compound, symmetry, case, theory, remark, result
CuCd2GaTe4, I-42m, holes, HSE06 with spin–orbit coupling, -, thermopower at 600 K for a doping level of 1e+18 cm⁻³ 545 μV K⁻¹; thermopower at 600 K for a doping level of 1e+19 cm⁻³ 350 μV K⁻¹; thermopower at 600 K for a doping level of 1e+20 cm⁻³ 173 μV K⁻¹; thermopower at 600 K for a doping level of 1e+21 cm⁻³ 58 μV K⁻¹
Ca2MgAsP, "Cmc21, No. 36", electron transport, r²SCAN with spin–orbit coupling, -, thermopower at 600 K for a doping level of 1e+18 cm⁻³ -516 μV K⁻¹; thermopower at 600 K for a doping level of 1e+19 cm⁻³ -320 μV K⁻¹; thermopower at 600 K for a doping level of 1e+20 cm⁻³ -148 μV K⁻¹; thermopower at 600 K for a doping level of 1e+21 cm⁻³ -71 μV K⁻¹
layered double perovskite Cs4CdSb2Cl12, -, holes in the valence band, HSE06 with spin–orbit coupling, -, thermopower at 600 K for a doping level of 1e+18 cm⁻³ 694 μV K⁻¹; thermopower at 600 K for a doping level of 1e+19 cm⁻³ 496 μV K⁻¹; thermopower at 600 K for a doping level of 1e+20 cm⁻³ 297 μV K⁻¹; thermopower at 600 K for a doping level of 1e+21 cm⁻³ 95 μV K⁻¹
orthorhombic NaTaO3, "Pnma, No. 62", holes in the valence band, r²SCAN with spin–orbit coupling, -, thermopower at 600 K for a doping level of 1e+18 cm⁻³ 884 μV K⁻¹; thermopower at 600 K for a doping level of 1e+19 cm⁻³ 686 μV K⁻¹; thermopower at 600 K for a doping level of 1e+20 cm⁻³ 487 μV K⁻¹; thermopower at 600 K for a doping level of 1e+21 cm⁻³ 289 μV K⁻¹
HoSF, "P4/nmm, No. 129", holes in the valence band, HSE06, -, thermopower at 600 K for a doping level of 1e+18 cm⁻³ 651 μV K⁻¹; thermopower at 600 K for a doping level of 1e+19 cm⁻³ 452 μV K⁻¹; thermopower at 600 K for a doping level of 1e+20 cm⁻³ 257 μV K⁻¹; thermopower at 600 K for a doping level of 1e+21 cm⁻³ 88 μV K⁻¹
L12 Pd3Sn, -, electron transport, r²SCAN with spin–orbit coupling, "The undoped crystal's own electrons and holes change the coefficient by 10 μV/K or more up to 10²¹ per cm³ at 300 K, up to 10²¹ at 600 K and up to 10²¹ at 900 K, and the second set's often at heavier doping and lower temperature too. Those values, of which some even have their sign reversed, hang on the overlap, and on giving electrons and holes the same relaxation time", thermopower at 600 K for a doping level of 1e+18 cm⁻³ 63 μV K⁻¹; thermopower at 600 K for a doping level of 1e+19 cm⁻³ 63 μV K⁻¹; thermopower at 600 K for a doping level of 1e+20 cm⁻³ 61 μV K⁻¹; thermopower at 600 K for a doping level of 1e+21 cm⁻³ 5 μV K⁻¹
zirconium nickel ruthenium antimonide Zr2NiRuSb2, "I-42d, No. 122", holes in the valence band, r²SCAN with spin–orbit coupling, "The undoped crystal's own electrons and holes change the coefficient by 10 μV/K or more up to 10¹⁸ per cm³ at 600 K and up to 10¹⁹ at 900 K, and the second set's often at heavier doping and lower temperature too. Those values, of which some even have their sign reversed, hang on the gap, and on giving electrons and holes the same relaxation time. HSE06 gives these bands a gap of 0.83 eV", thermopower at 600 K for a doping level of 1e+18 cm⁻³ 580 μV K⁻¹; thermopower at 600 K for a doping level of 1e+19 cm⁻³ 464 μV K⁻¹; thermopower at 600 K for a doping level of 1e+20 cm⁻³ 291 μV K⁻¹; thermopower at 600 K for a doping level of 1e+21 cm⁻³ 171 μV K⁻¹
montebrasite (LiAl(PO4)(OH)), -, electron transport, HSE06 with spin–orbit coupling, -, thermopower at 600 K for a doping level of 1e+18 cm⁻³ -496 μV K⁻¹; thermopower at 600 K for a doping level of 1e+19 cm⁻³ -300 μV K⁻¹; thermopower at 600 K for a doping level of 1e+20 cm⁻³ -125 μV K⁻¹
Li2La2Si3, Cmcm, holes, r²SCAN with spin–orbit coupling, "The undoped crystal's own electrons and holes change the coefficient by 10 μV/K or more up to 10²⁰ per cm³ at 300 K, up to 10²¹ at 600 K and up to 10²¹ at 900 K, and the second set's often at heavier doping and lower temperature too. Those values, of which some even have their sign reversed, hang on the overlap, and on giving electrons and holes the same relaxation time. r2SCAN can close a real gap. HSE06 gives these bands no gap", thermopower at 600 K for a doping level of 1e+18 cm⁻³ -13 μV K⁻¹; thermopower at 600 K for a doping level of 1e+19 cm⁻³ -12 μV K⁻¹; thermopower at 600 K for a doping level of 1e+20 cm⁻³ -6 μV K⁻¹; thermopower at 600 K for a doping level of 1e+21 cm⁻³ 24 μV K⁻¹
calcium tin oxide CaSn2O4, "Imma, No. 74", holes in the valence band, r²SCAN with spin–orbit coupling, -, thermopower at 600 K for a doping level of 1e+18 cm⁻³ 648 μV K⁻¹; thermopower at 600 K for a doping level of 1e+19 cm⁻³ 450 μV K⁻¹; thermopower at 600 K for a doping level of 1e+20 cm⁻³ 258 μV K⁻¹; thermopower at 600 K for a doping level of 1e+21 cm⁻³ 100 μV K⁻¹
scheelite-type NaReO4, -, electron transport, HSE06 with spin–orbit coupling, -, thermopower at 600 K for a doping level of 1e+18 cm⁻³ -720 μV K⁻¹; thermopower at 600 K for a doping level of 1e+19 cm⁻³ -522 μV K⁻¹; thermopower at 600 K for a doping level of 1e+20 cm⁻³ -325 μV K⁻¹; thermopower at 600 K for a doping level of 1e+21 cm⁻³ -138 μV K⁻¹
Sr4Al6O12Te, "I-43m, No. 217", electron transport, HSE06 with spin–orbit coupling, -, thermopower at 600 K for a doping level of 1e+18 cm⁻³ -459 μV K⁻¹; thermopower at 600 K for a doping level of 1e+19 cm⁻³ -265 μV K⁻¹; thermopower at 600 K for a doping level of 1e+20 cm⁻³ -101 μV K⁻¹